Computed values

| compound | system | theory | remark | log10 of the rate per bond in s⁻¹ (in equilibrium with the gas at 1 bar, 25 °C) |
|---|---|---|---|---|
| amorphous InGaZnO4 | reaction In-O + H2O → In-OH + H-O of one molecule with one In-O bond, at one 2.12 Å bond picked for a low transition state, with the attacked In bonded to 6 O, and the leaving O to 1 Zn and 2 In at angles of 116° and 138° to the bond | transition-state theory on r2SCAN+rVV10 | not checked against measurements; a learned potential made the glass; other bonds change too; may be several orders of magnitude too high; the search is unsure in glasses with a metal; the attacked bond doesn't fully break; no tunnelling or back reaction | 8.4 |